{"compound": "CoNi", "space_group": "R-3m", "system": "Cu substituting for Co, 12.5% Cu", "method": "r2SCAN+rVV10", "DOS near EF (about ±0.4 eV) [states/eV per atom]": 0.996, "electron spin polarization in an energy window around EF [%]": -70.77, "total spin moment ms of the cell [μ_B]": 18.66, "maximum atom-resolved spin moment [μ_B]": 1.942}
{"compound": "Cr4GeSe8", "space_group": "R-3m", "method": "r²SCAN", "DOS near EF (about ±0.4 eV) [states/eV per atom]": 0.430, "electron spin polarization in an energy window around EF [%]": 58.89, "maximum atom-resolved spin moment [μ_B]": 3.063}